DFT results

Formula, Case, Theory, Remark, Result
elementary step Mo(CO)2(NO)* + * → Mo(CO)(NO)* + CO* on Mo(321), -, harmonic transition-state theory on RPBE//rev-vdW-DF2, the saddle has no imaginary mode on a rigid slab, "log₁₀ of the forward rate constant kf (s⁻¹) at 200 °C 7.3; log₁₀ of the forward rate constant kf (s⁻¹) at 300 °C 8.3; log₁₀ of the forward rate constant kf (s⁻¹) at 400 °C 9.0; lg(k_rev/s⁻¹) at 300 °C, site-normalised, unit coverages 4.2"
*CH2C(CH)CH2 → *CH2C(C)CH2 + *H on RuAl(100) (Al-terminated), -, harmonic transition-state theory on optB88-vdW//rev-vdW-DF2, "the same calculation in rev-vdW-DF2 missed its lab check on barriers; the barrier may be too low, as DFT didn't follow the whole path", "log₁₀ of the forward rate constant kf (s⁻¹) at 200 °C -0.3; log₁₀ of the forward rate constant kf (s⁻¹) at 300 °C 2.0; log₁₀ of the forward rate constant kf (s⁻¹) at 400 °C 3.6; lg(k_rev/s⁻¹) at 300 °C, site-normalised, unit coverages 5.2"
the reaction C2H4* → 2 CH2* on Ir(211), -, harmonic transition-state theory on RPBE//rev-vdW-DF2, -, "log₁₀ of the forward rate constant kf (s⁻¹) at 200 °C 2.5; log₁₀ of the forward rate constant kf (s⁻¹) at 300 °C 4.4; log₁₀ of the forward rate constant kf (s⁻¹) at 400 °C 5.7; lg(k_rev/s⁻¹) at 300 °C, site-normalised, unit coverages 1.4; log10 of the reactive uptake coefficient per gas-surface collision at T = 300 °C -1.0"
the reaction Cu(acac)2* + H* → Cu(acac)* + Hacac* on Cu(111), "Hacac: acetylacetone (enol), acac: acetylacetonate", harmonic transition-state theory on rev-vdW-DF2, "this method missed its lab check on barriers; the saddle is only one stage's, and another may be higher; DFT didn't follow the whole path", "log10 of the forward rate constant in site⁻¹ s⁻¹ at 200 °C and unit coverages 5.8; log10 of the forward rate constant in site⁻¹ s⁻¹ at 300 °C and unit coverages 7.0; log10 of the forward rate constant in site⁻¹ s⁻¹ at 400 °C and unit coverages 7.9; lg(k_rev/s⁻¹) at 300 °C, site-normalised, unit coverages 5.8"
reaction SiCl2I* → SiClI* + Cl* on Si-terminated ZrSi2(021) (axes c < a < b), -, harmonic transition-state theory on RPBE//rev-vdW-DF2, "the barrier may be too low, as DFT didn't follow the whole path", "log₁₀ of the forward rate constant kf (s⁻¹) at 200 °C 8.2; log₁₀ of the forward rate constant kf (s⁻¹) at 300 °C 8.9; log₁₀ of the forward rate constant kf (s⁻¹) at 400 °C 9.4; lg(k_rev/s⁻¹) at 300 °C, site-normalised, unit coverages 2.6"
reaction Ru(dmpd)2* → Ru(CH3C(CH)CHC(CH2)CH3)(dmpd)* + H* on Ru(0001) precovered with 7.5 NH per nm², "1.59 nm² cell, dmpd: 2,4-dimethylpentadienyl", harmonic transition-state theory on rev-vdW-DF2, "this method missed its lab check on clean surfaces' barriers; the barrier may be too high, as the path starts above the reactants' lowest state; may be too fast, as any rise to the separated fragments isn't counted", "log₁₀ of the forward rate constant kf (s⁻¹) at 200 °C 8.8; log₁₀ of the forward rate constant kf (s⁻¹) at 300 °C 9.5; log₁₀ of the forward rate constant kf (s⁻¹) at 400 °C 10.0; log10 γ (reaction probability per gas-phase collision with the surface, no blocking by the layer, 300 °C) -5.8"
elementary step CH2CCHC* → CH2CCC* + H* at the Co/Si-terminated (100) surface of CoSi, -, harmonic transition-state theory on rev-vdW-DF2, this method missed its lab check on barriers, "log₁₀ of the forward rate constant kf (s⁻¹) at 200 °C 2.1; log₁₀ of the forward rate constant kf (s⁻¹) at 300 °C 4.0; log₁₀ of the forward rate constant kf (s⁻¹) at 400 °C 5.4; lg(k_rev/s⁻¹) at 300 °C, site-normalised, unit coverages 8.6"
reaction Ni(Cp)* + O* → Ni(cyclo[CCHCHCHCH])* + OH* on Ni(111), -, harmonic transition-state theory on RPBE//rev-vdW-DF2, -, "log10 of the forward rate constant in site⁻¹ s⁻¹ at 200 °C and unit coverages -4.5; log10 of the forward rate constant in site⁻¹ s⁻¹ at 300 °C and unit coverages -1.5; log10 of the forward rate constant in site⁻¹ s⁻¹ at 400 °C and unit coverages 0.6; lg(k_rev/s⁻¹) at 300 °C, site-normalised, unit coverages 7.3"
splitting of CH3NH2* into CH3* + NH2* on the mixed nickel/silicon-terminated NiSi(111) surface, -, harmonic transition-state theory on r2SCAN+rVV10//rev-vdW-DF2, the same calculation in rev-vdW-DF2 missed its lab check on barriers, "log₁₀ of the forward rate constant kf (s⁻¹) at 200 °C -1.5; log₁₀ of the forward rate constant kf (s⁻¹) at 300 °C 1.4; log₁₀ of the forward rate constant kf (s⁻¹) at 400 °C 3.5; lg(k_rev/s⁻¹) at 300 °C, site-normalised, unit coverages -11.8; log10 of the reactive uptake coefficient per gas-surface collision at T = 300 °C -1.2"
the reaction CH3CH2CH* → CH3CH2C* + H* on Al-terminated Al3Ti(110), -, harmonic transition-state theory on RPBE//rev-vdW-DF2, -, "log₁₀ of the forward rate constant kf (s⁻¹) at 200 °C 8.0; log₁₀ of the forward rate constant kf (s⁻¹) at 300 °C 8.9; log₁₀ of the forward rate constant kf (s⁻¹) at 400 °C 9.6; lg(k_rev/s⁻¹) at 300 °C, site-normalised, unit coverages 11.1"
the reaction HCl* → Cl* + H* on Al/Ir-terminated IrAl(110), -, harmonic transition-state theory on rev-vdW-DF2, this method missed its lab check on barriers; the saddle is mainly another motion than the bond's breaking, "log₁₀ of the forward rate constant kf (s⁻¹) at 200 °C 11.6; log₁₀ of the forward rate constant kf (s⁻¹) at 300 °C 11.7; log₁₀ of the forward rate constant kf (s⁻¹) at 400 °C 11.8; lg(k_rev/s⁻¹) at 300 °C, site-normalised, unit coverages 0.3; log10 of the reactive uptake coefficient per gas-surface collision at T = 300 °C -0.3"
step c-[CH2CH2CH2CHCH](ad) → c-[CH2CH2CHCHCH](ad) + H(ad) on the Si-terminated (011) facet of MnP-structured RhSi (b < a < c), -, harmonic transition-state theory on RPBE//rev-vdW-DF2, -, "log₁₀ of the forward rate constant kf (s⁻¹) at 200 °C 6.4; log₁₀ of the forward rate constant kf (s⁻¹) at 300 °C 7.7; log₁₀ of the forward rate constant kf (s⁻¹) at 400 °C 8.6; lg(k_rev/s⁻¹) at 300 °C, site-normalised, unit coverages 8.4; log10 of the reactive uptake coefficient per gas-surface collision at T = 300 °C -10.0"
the reaction Rh(CH3CH(CH2)CH3)(CO)2* → Rh(CO)2* + CH3CH(CH2)CH3* on Al/Rh-terminated RhAl(110), -, harmonic transition-state theory on RPBE//rev-vdW-DF2, -, "log₁₀ of the forward rate constant kf (s⁻¹) at 200 °C 6.0; log₁₀ of the forward rate constant kf (s⁻¹) at 300 °C 7.2; log₁₀ of the forward rate constant kf (s⁻¹) at 400 °C 8.1; lg(k_rev/s⁻¹) at 300 °C, site-normalised, unit coverages 3.0"
the reaction Co(CH3N(CH3)CH2CHN(CH3)CH3)* → Co* + CH3N(CH3)CH2CHN(CH3)CH3* on Si-terminated CoSi2(111), -, harmonic transition-state theory on r2SCAN+rVV10//rev-vdW-DF2, the same calculation in rev-vdW-DF2 missed its lab check on barriers, "log₁₀ of the forward rate constant kf (s⁻¹) at 200 °C 5.9; log₁₀ of the forward rate constant kf (s⁻¹) at 300 °C 7.3; log₁₀ of the forward rate constant kf (s⁻¹) at 400 °C 8.3; lg(k_rev/s⁻¹) at 300 °C, site-normalised, unit coverages 7.1"
dissociation step *CCCC → *CCC + *C on the (110) facet of CoAl terminated by both Al and Co, -, harmonic transition-state theory on rev-vdW-DF2, this method missed its lab check on barriers, log₁₀ of the forward rate constant kf (s⁻¹) at 200 °C -3.1; log₁₀ of the forward rate constant kf (s⁻¹) at 300 °C -0.3; log₁₀ of the forward rate constant kf (s⁻¹) at 400 °C 1.7
cyclo[C(CHCH)CHCHCHCH]_ads → cyclo[C(CHC)CHCHCHCH]_ads + H_ads at the rhodium (111) surface, -, harmonic transition-state theory on RPBE//rev-vdW-DF2, -, "log₁₀ of the forward rate constant kf (s⁻¹) at 200 °C 8.0; log₁₀ of the forward rate constant kf (s⁻¹) at 300 °C 9.0; log₁₀ of the forward rate constant kf (s⁻¹) at 400 °C 9.6; lg(k_rev/s⁻¹) at 300 °C, site-normalised, unit coverages 8.1"